With MACE-MPA-0 (machine-learned potential), we obtain for MAX-phase InNZr2 a formation energy per atom of -1.09 eV atom⁻¹.
With HSE06@PBE, we obtain for Cl2INa3 (P-3m1, no. 164) a computed electronic band gap of 3.84 eV.
With HSE06@PBE, we obtain for HfO8SiSn2 (C2, no. 5) (cell parameters taken from Sn2GeSiO8) a computed lowest direct bandgap of 4.742 eV.
Calculations on Hf2NbO8Zr (Pmm2, no. 25) ((001) biaxial strain, ε∥ = +1.6%, ε⊥ = 0) with PET-OMat-S (machine-learned potential) yield a strain energy per atom of 9.830 meV atom⁻¹ and an average in-plane stress (tensile positive) of 8.471 GPa.